DFT-PBE gives Cu4AgAs3S4 in Pm a cell parameter a of 5.465 angstrom, a unit-cell parameter b of 3.875 angstrom, a c of 11.44 angstrom, a ρ of 4.918 g/cc, a mean NN distance of 2.281 angstrom and an angle between the a and c axes of the conventional cell of 94.79 °. PET-OMat-S (machine-learned potential) predicts that AsSbSeTe2 in Imm2 has an enthalpy of formation of 0.05 eV/atom. DFT-PBE predicts that AlTa in R-3m has a density of states within about 0.2 eV of the Fermi energy of 0.641 states/eV per atom. MACE-MPA-0 (machine-learned potential) predicts that NbMoCSi in Pmm2 has a softest optical mode frequency at q = 0 (negative if unstable) of 95.96 1/cm. r2SCAN+D4 gives zinc-blende AlAs in F-43m (ε_[111] = -1%, uniaxial) a calculated minimum direct energy gap of 2.694 eV. In experiments on unstrained AlAs (F-43m), the smallest direct gap is 3.13 eV. DFT (LDA) gives Zr3C2 in P63/mmc (on the lattice of Ti3C2) a calculated energy gap of 0.00 eV. PET-OMat-S (machine-learned potential) predicts that CuCo in Pmmn has a softest optical mode frequency at q = 0 (negative if unstable) of 131.0 1/cm. revPBE predicts that Co5Ru in P2/m (ε_[010] = -1%, uniaxial) has a magnetic moment per atom of 1.43 μB per atom. HSE06@PBE predicts that Ge5SiN8 in F-43m (+1.5% uniaxial strain along [001]) has a calculated minimum direct energy gap of 2.901 eV. mBJ gives HgZn5Se6 in Pm an electron effective mass of 0.18 m_e. DFT-PBEsol predicts that Ga3In4As7 in R3m has a cell parameter a of 4.176 angstrom, a c of 71.84 angstrom, a ρ of 5.478 g/cc, a mean NN distance of 2.524 angstrom, a shortest As nearest-neighbour distance of 2.449 angstrom and a longest As–X distance (X = first-shell neighbor) of 2.635 angstrom. revPBE gives La2TiBiO6 in P4/mmm (remark: doubtful: it includes the strain energy of another functional's geometry) an enthalpy of formation of -2.19 eV/atom. PBE+D3(BJ) gives SbNbAs2Cl2 in P3m1 a density of states within about 0.2 eV of the Fermi energy of 0.697 states/eV per atom. DFT-PBEsol gives MoTi3Si3Ge in Pmm2 ((001) biaxial strain, ε = -1.2%) a longest Ge–X distance (X = first-shell neighbor) of 2.905 angstrom and a (001) out-of-plane strain of 1.323 %. PET-OMAD-S (machine-learned potential) gives ordered Si0.5Sn0.5 in Cm ((001) biaxial strain, ε = -0.75%) an average volume per atom of 26.3 Å^3/atom. PET-MAD-S 1.6 (machine-learned potential) gives CaF2-type CoSi2 (ε_[111] = -2%, uniaxial) a total energy per atom referenced to zero strain of 3.705 meV/atom and an axial stress under uniaxial loading (tensile positive) of -4.813 GPa.